DFT results

Task: estimate the HSE result for Si-on-C substitution near the SiO2/4H-SiC interface in polar-face model 3 (4H-SiC(0001)/SiO2, Si face, interface 1, 6.4 Å inside the SiC, site coordination 4 Si) (remark: one site in one model; this method missed its lab check).
Answer: 29Si isotropic hyperfine interaction at the main spin-bearing atom, charge state +1 -4.7 MHz